1. Mo(CH3NCH2) adsorbed on Si-terminated Mo5Si3(110): rev-vdW-DF2 shortest Mo-Si distance (adsorbate Mo, surface Si) 2.39 Å, shortest bond between an Mo atom of the adsorbate and an Mo atom of the surface 2.66 Å, shortest C-Mo distance (adsorbate C, surface Mo) 2.24 Å, shortest N-Mo distance (adsorbate N, surface Mo) 2.15 Å, longest C-H bond length in the adsorbate 1.11 Å, adsorbate Mo–N bond length 2.13 Å
2. alpha-cristobalite SiO2 (101) surface, single silanol coverage 4.9 /nm², reaction Ga-O-H* + Hf(NMe2)4 → Ga-O-Hf(NMe2)3* + HNMe2 (next cycle's ligand exchange; following O-H* + GaMe3 → O-GaMe2* + CH4 and then O-GaMe2* + H2O → O-GaMe(OH)* + CH4 and then O-GaMe(OH)* + H2O → O-Ga(OH)2* + CH4; the grafted Ga is bonded to one O and one OH of the surface), 1.63 nm² cell: r²SCAN+rVV10 (remark: other bonds change too) d(H–N) at the TS (bond formed) 1.52 Å, d(Hf–O) at the TS (bond formed) 2.14 Å, d(O–H) at the TS (bond cleaved) 1.08 Å, d(Hf–N) at the TS (bond cleaved) 2.19 Å, lower limit of the transition-state imaginary frequency 441 cm-1
3. monoclinic HfO2 (P21/c, No. 14), P replacing Hf, charge +1, P relaxed off the site, no free-carrier scattering, averaged over directions: PBEsol (partly with r²SCAN force constants) + T-matrix and Boltzmann transport (remark: the same calculation in r2SCAN missed its lab check on dopants that give free carriers; the defect's scattering is probably a little low; the host's anharmonic force constants fit less well than usual) κ_ph (T = 300 K, n_def = 1 × 10¹⁷ cm⁻³) 13.1 W/(m·K), κ_ph (T = 300 K, n_def = 1 × 10¹⁸ cm⁻³) 13.0 W/(m·K), k_L (300 K, defect conc. 1e19 cm⁻³) 12.3 W/(m·K), lattice thermal conductivity κ_L (300 K, 1e20 defects/cm³) 8.82 W/(m·K), κ_L at room temperature with 1 × 10²¹ defects/cm³ 4.00 W/(m·K)
4. ferroelectric Pca21-phase HfO2 with uncompensated V_O (3.12% of O sites), (111) film at +2% biaxial strain, Hf32O62 cell: r²SCAN+rVV10 Z*(Hf), mean 5.13 e, Z*(O), mean -2.65 e
5. bare Si(001)-2×1, band of the antisymmetric deformation of CH3 bonded to Si (2 modes per cell) at the reacting site after the step SiH3CH3(g) → SiH2CH3* + H* (at the two atoms of one dimer (bare Si and bare Si)), 2.4 nm² cell: rev-vdW-DF2 (remark: not checked against measurements; the product may have lower forms) infrared band strength per cell for out-of-plane polarisation 3.1 km/mol
6. In-Ga-Zn oxide (amorphous, 2:1:2 metal atomic ratio), O atom (neighbours Zn at 1.96 Å (which has 4 O), Zn at 2.06 Å (5 O), In at 2.11 Å (4 O), In at 2.17 Å (6 O)), defect-free, quenched sample 1, 1 eV broadening, energy scale calibrated to ZnO's measured peak: r²SCAN with a full core hole (remark: not checked against measurements; a learned potential made the glass) O K-edge σ_abs at peak 1 of 2 1.23 Mb, cross section at the 2nd of 2 maxima in the O K-edge NEXAFS 0.55 Mb
7. a-HfO2/a-Al2O3 stack, O atom (bonded to 1 Al at 1.83 Å and 2 Hf at 2.09 to 2.13 Å; 2.8 Å from the defect's centre; 1.7 Å into the amorphous HfO2 from the interface) at an O vacancy (charge 0; 3.1 Å into the amorphous HfO2 from the interface) in a stack: DFT-HSE06 (remark: one small model of the interface) ground-state intrinsic atomic orbital (IAO) charge on the oxygen atom -0.83 e
8. gas-phase reaction SiH3(NsBu2) + NH3 → SiH3(NH2) + HNsBu2: CCSD(T)//PBE0-D3(BJ) (remark: not checked against measurements) molar enthalpy of reaction, Δ_rH_m, at 298 K -3.8 kJ/mol
9. amorphous InGaZnO4 with a low mass density of 5.24 g cm⁻³, Ga atom (bonded to 4 O at 1.80 to 1.89 Å), defect-free, quenched sample 6: r²SCAN with semicore states (remark: such values missed their lab check; a learned potential made the glass; the sign means little, as η is near 1) NQCC C_Q for Ga-71 16.1 MHz
10. gas-phase dissociative ionization e⁻ + Mo(MeCp)(NO) → Mo(MeCp)⁺ + NO + 2 e⁻: ωB97M-V//ωB97X-D3(BJ) (remark: not checked against measurements; a ground state's spin is unsure) thermodynamic threshold energy at 0 K 8.76 eV
11. wurtzite GaN alloyed with In at 41.7% of the cation sites, stress-free, one quasi-random Ga28In20N48 cell, uniform polarization reversal through the layered hexagonal structure: HSE06 on r²SCAN+rVV10 geometries theoretical energy band gap (at the transition state) 1.79 eV
12. Mo(110), with half a layer of O in threefold hollows (2×1), C atom (bonded to 2 H and 2 C; C-C 1.51 to 1.52 Å) of intact adsorbed BuSH, coverage 0.89 per nm²: PBEsol ΔSCF on r²SCAN+rVV10 geometries (remark: not checked against measurements; at best metastable, as a reacted form is lower) core-level C 1s binding-energy shift (relative to C bonded to 2 H and 2 C in gaseous BuSH, 1.52 and 1.53 Å from its heavy neighbours, after adding the adsorbate-free surface's work function) -0.85 eV
13. tantalum- and nitrogen-doped TiO2 anatase (2 Ta in place of titanium and 2 N in place of oxygen in 8 formula units), lowest arrangement found, stress-free, space group P2221, the ideal anatase cell's axes a ≤ b, single domain at 0 K and fixed strain: r²SCAN+rVV10 with PBEsol's Born charges and ε∞ (remark: this method missed its lab check) avg. static dielectric constant κ 48.5, ε_a(0) 59.4, static dielectric constant along b 59.4, static relative permittivity along the c axis 26.8
14. gaseous Fe(allyl), name: (allyl)iron: CCSD(T)//ωB97X-D3(BJ) (remark: not checked against measurements) vertical electron detachment energy of the anion 0.99 eV
15. bare NiSi(010), in the setting Pnma, whose b is the shortest axis, C atom (in C2H5; bonded to 3 H and C) of reacted ZnEt2 (split into C2H5Zn (on Ni and Si) and C2H5 (on Si)), coverage 0.44 per nm²: PBEsol ΔSCF on r²SCAN+rVV10 geometries (remark: its lab check passed, but had no case like this; the thin slab distorts; the surface is metastable, as it has a lower form; other products may be lower) C 1s core-level binding energy (CLBE, Fermi-level reference, aligned to one measured peak) 284.28 eV
16. CH2F2 on the bare ruthenium (0001) surface, coverage 0.99 per nm², intact: rev-vdW-DF2 (remark: the same calculation in r2SCAN+rVV10 missed its lab check) E_slab+ads − E_slab − E_ads,free -0.21 eV
17. 4H-SiC (P63mc, No. 186), C on the Si site next to a Si monovacancy, 4H polytype, charge -3, spin 1/2, on the hexagonal site of Si and the quasi-cubic site of Si, about Cs symmetry, nucleus: Si with 4 C at 1.87 to 1.89 Å, 4.64 Å from the atom with the most spin, mean of 2 alike: PBEsol on HSE06 geometries (remark: the isotropic part lacks core polarization) ²⁹Si isotropic hf coupling (A_xx + A_yy + A_zz)/3 -8.78 MHz, anisotropic ²⁹Si hyperfine constant b (A∥ = a + 2b) -1.50 MHz
18. C (Fd-3m, No. 227), substitutional O atom next to a substitutional O atom, in its lowest form at each charge: DFT-HSE06 (remark: the spin is unsure) Fermi level above E_V at which the stable charge state changes between +1 and 0, for a hydrostatic volume change of -1.5% 2.282 eV, Fermi level above E_V at which the stable charge state changes between +1 and 0, for a hydrostatic volume change of +1.5% 2.126 eV, (+1/0) transition level above the valence band maximum under -2% biaxial (001) in-plane strain, for the lowest-energy orientation 1.980 eV, (+1/0) transition level above the valence band maximum under +2% biaxial (001) in-plane strain, for the lowest-energy orientation 1.640 eV, (+1/0) charge transition level above the VBM at -1% strain under uniaxial stress along [110], most favorable defect orientation 2.107 eV, (+1/0) charge transition level above the VBM at +1% strain under uniaxial stress along [110], most favorable defect orientation 2.029 eV
19. second saddle point on the path by which water, aided by NH3, cleaves the Si–O bond of the SiO2 model compound Si(OH)2F-OSi(OH)3 in aqueous solution, 3 further explicit waters, etchant at 1 mol/L, associative path; at this point: 2 H transfers: ωB97M-V/SMD//B3LYP-D4 Wiberg bond order between the central Si and the leaving O 0.68, IAO atomic charge at the Si centre 1.92 e, IAO-derived partial atomic charge on the O being displaced -1.03 e
20. CH3C(O)CHC(C)O adsorbed on the Si-terminated CoSi2(111) surface: rev-vdW-DF2 (remark: the surface itself rearranges) q_Bader(ads) -2.50 e, ΔΦ_ads at an area of 1.12 nm² per adsorbate -0.93 eV, highest harmonic vibrational frequency of the adsorbate 3108 cm-1
21. beta-Ga2O3 (C2/m, No. 12), O monovacancy, charge +1, spin 1/2, on the O site with 3 Ga at a mean 1.91 Å, about Cs symmetry, nucleus: O with 4 Ga at 1.92 to 2.09 Å, 4.23 Å from the atom with the most spin: r²SCAN on HSE06 geometries (remark: this charge is never the stable one) C_Q(¹⁷O) -2.59 MHz, spin-up minus spin-down electron count in the atom's Voronoi cell 0.019 electrons
22. parallel bilayer of CdI2-type ZnCl2 on H-MoTe2 in AbA CaB stacking, sites lettered from the bottom, anions in capitals, strained to a common lattice: optB86b-vdW (remark: not checked against measurements) E_VBM − E_vac (top side) -4.897 eV, E_CBM w.r.t. the vacuum above the top surface -3.764 eV
23. forward reaction of the aqueous equilibrium SiF3(OSi(OSiH3)3) + H2O ⇌ SiF3(OH) + Si(OH)(OSiH3)3, undissociated molecules at 1 mol/L in pure water, no explicit solvent: r²SCAN-D4/SMD//B3LYP-D4 (remark: checked against only a few measurements) Δ_rG(25 °C) -4.8 kJ/mol
24. vacancy-compensated B-doped Pca2₁ HfO2, B on 6.25% of cation sites and vacancies on 1.56% of O sites, stress-free, one quasi-random Hf30B2O63 cell, single domain, axis 1 the long one and 3 along the polarization as counted from fluorite: DFT-r2SCAN (remark: not checked against measurements) d33 -1.7 pm/V, d31 -3.7 pm/V, d32 -2.2 pm/V, d15 -1.8 pm/V, d24 5.9 pm/V, thin-film piezoelectric coefficient d33,f along c, substrate-clamped -3.34 pm/V